First-principles data

At the ωB97M-V//ωB97X-D3(BJ) level, the gas-phase dissociative electron attachment e⁻ + GeHMeCl2 → GeHMeCl⁻ + Cl (remark: not checked against measurements) shows a thermodynamic threshold (T = 0 K) of 2.03 eV. At the DFT-r2SCAN level, Ru (P63/mmc) (sheared along [1-100] on (0001), cell otherwise free to relax) shows a stored elastic energy under 1.4% shear deformation of 1.6 meV/atom, a stored elastic energy under 3.5% shear deformation of 10.1 meV/atom, a stored elastic energy under 7% shear deformation of 39.6 meV/atom, a stored elastic energy under 10.5% shear deformation of 84.0 meV/atom, a stored elastic energy under 12.2% shear deformation of 109.5 meV/atom and a stored elastic energy under 14% shear deformation of 135.6 meV/atom. At the PBEsol on r2SCAN geometries level, Li migration by the interstitial mechanism in TiN (Fm-3m) (remark: not checked against measurements) shows a migration barrier in all three dimensions of 1.66 eV and a dissolution energy of Li at the rate-limiting saddle point (reference: bulk lithium) of 5.76 eV. According to PBEsol + Boltzmann transport with electron-phonon scattering, Li3Pd (Fm-3m) (remark: the same calculation in r2SCAN missed its lab check) has an electron-phonon resistivity ρ_e-ph at T = 295 K of 9.90 micro-ohm cm and a carrier mean free path of the electrons at 295 K, as the ρλ product over the electron-phonon resistivity of 13.1 nm.